Computed values

A Ga atom (bonded to 5 O; to 4 O without the defect; 3.00 Å from the defect) at interstitial H (charge -1; as a hydroxyl; nearest metals Ga at 2.3 Å, Zn at 2.6 Å, In at 2.8 Å, In at 2.8 Å and Zn at 2.9 Å) in a-InGaZnO4 (low density, 5.53 g/cc) was studied in HSE06 on r²SCAN geometries (remark: such values missed their lab check; a learned potential made the glass; it may ionize in a larger cell; metals trap two of the electrons, and in HSE06 such forms are almost never as stable as charge +1; includes a lasting rearrangement of the glass), where its C_Q (e²qQ/h) of ⁷¹Ga equals -18.4 MHz.